[RPBE//rev-vdW-DF2] the reaction Ni(CH2CHCH)(Cp)* → Ni(Cp)* + CH2CHCH* on Al-terminated NiAl(100) (remark: this method puts whole depositions too far uphill): reaction energy relative to isolated adsorbed species, without coadsorbate interactions = -1.28 eV
[DD-r2SCAN] zinc(II) oxide (ZnO), (V_{O}–Ga_{Zn}) defect complex, M_tot = 0 μ_B at q = +3, M_tot = 1 μ_B at q = +2, metastable state at q = +3 (remark: one charge is never the lowest (negative U); the pair isn't bound at some charges; such values missed their lab check): vertical absorption energy for exciting an electron from the defect at charge +2 to the conduction band = 3.12 eV, vertical emission energy for radiative hole capture at charge state +2 = 0.23 eV
[r2SCAN+rVV10] vitreous La2Si2O7, reaction La-O + H2S → La-SH + H-O of one molecule with one La-O bond, at the bond with the most stable TS found (remark: barely checked against measurements; a learned potential made the glass; probably about 0.2 eV too low, to judge by coupled cluster on molecules; the search is unsure in glasses with a metal; the molecule may have easier ways to react; the attacked bond doesn't fully break): E_a (from the molecule's lowest state next to the bond) = 0.18 eV
[r2SCAN+rVV10] regular Si-O bond near the HfO2/Si(001) interface, 0.4 Å into the Si from interface 1, the upper (001) face of Si against HfO2, total charge 0, reaction: among the atoms of Si-O + HF, a step that breaks Si-O, Hf-O, O-Hf, O-H, Hf-F, Hf-O, O-Hf, Hf-O and Hf-F and forms Si-F, O-H, O-Hf, O-Hf, Hf-O, Hf-O and O-Hf (remark: one path at one site in one model; may include a change elsewhere in the stack; not checked against measurements): reaction energy, ΔE = 2.26 eV
[rev-vdW-DF2] bond-breaking step that turns adsorbed CH3CHCH2 into adsorbed CH2CHCH2 plus hydrogen adatom on N/Ti-terminated TiN(100) (remark: this method missed its lab check): intrinsic activation energy of the surface step, from the adsorbed reactant = 1.10 eV, apparent activation barrier, referenced to the gas-phase reactant = 0.57 eV
[HSE06 ΔSCF on r2SCAN geometries] amorphous In-Ga-O with In:Ga = 1:1, Ga atom (neighbours O at 1.88, 1.93, 1.95, 1.98 and 2.06 Å; nearest metal Ga at 2.93 Å), quenched sample no. 8, free of defects (remark: not checked against measurements; a learned potential made the glass): Ga 2p core-level shift (CLS) from the mean Ga binding energy in the pristine film = -0.41 eV
[r2SCAN+rVV10] layered hexagonal phase of AlN with zirconium on 6.25% of the cation sites and a compensating cation-vacancy concentration of 2.08% of those sites, constrained to stay flat, on a wurtzite-phase (0001) template at +3% epitaxial strain, single quasirandom Al44Zr3N48 supercell (remark: not checked against measurements): lattice constant a = 3.243 angstrom, unit-cell parameter c = 4.287 angstrom
[rev-vdW-DF2] bare Ti(0001) surface, ordered monolayer of the thiol C4H10S (R-SH → RS* + ½ H2, R = butyl), 2-molecule cell, 3.85 molecules/nm² (remark: this kind of calculation missed its lab check; r2SCAN+rVV10's magnetism here may be an artefact; such tilts were far too large; without spin, though the layer may be magnetic): mean tilt angle θ of the tails relative to the surface normal = 59 degrees
[DFT-r2SCAN] excess carbon atom in a-TaC, single model, transition state limiting the easiest long-range path, neighbours C (1.46 Å), Ta (2.01 Å), Ta (2.04 Å), Ta (2.11 Å), ZPE not included (remark: not checked against measurements; the glass itself settled at a site, which makes this unsure; a cell of the glass isn't fully settled; the settled glass's own saddles weren't calculated, which makes the barrier unsure; a most stable site has a host atom moved to another place, and a lower one may have been missed; the chain of hops may not join up in DFT; exchange with the host's own atoms wasn't searched, and may be easier; for H in metallic glasses such barriers are mostly above the measured ones; a learned potential made the glass): activation energy for diffusion = 3.83 eV
[rev-vdW-DF2//r2SCAN+rVV10] unpassivated, adsorbate-free Ge(001) surface, 2×1, reaction Si2Cl6(g) → Si2Cl5* + Cl* (dissociative adsorption; the two halves go to facing atoms of two dimer rows) at whichever two nearby dimer atoms give the lowest path (bare Ge and bare Ge), periodic surface cell, 2.56 nm² (remark: not checked against measurements): precursor-state adsorption energy before reaction (negative = bound) = -0.59 eV, reaction energy from separated reactants to product = -1.29 eV, reaction energy relative to the separated reactants, product at the best site found = -1.69 eV
[LAK ΔSCF on r2SCAN geometries] amorphous In-Ga-O with In:Ga = 1:5, O atom (neighbours Ga at 1.89 Å (which has 4 O), Ga at 1.92 Å (4 O), Ga at 1.94 Å (4 O)), quenched sample no. 4, free of defects (remark: not checked against measurements; a learned potential made the glass): O 1s core-level shift (CLS) from the mean O binding energy in the pristine film = 0.97 eV
[DFT-r2SCAN] ruthenium metal (Ru) (P63/mmc, hexagonal), decohesion at a (0001) layer of tantalum atoms substituting for ruthenium, 7.9 Ta atoms/nm² (1 per 2 primitive surface cells), charge-neutral supercell, cleaved between atomic layers 2.13 Å apart (remark: this method missed its lab check): change in relaxed cleavage energy per tantalum atom (energy of segregation from the crystal to the cleaved surface, negative means embrittlement) = -0.10 eV, relative shift of the relaxed separation work from the pure-crystal value = -2.2 %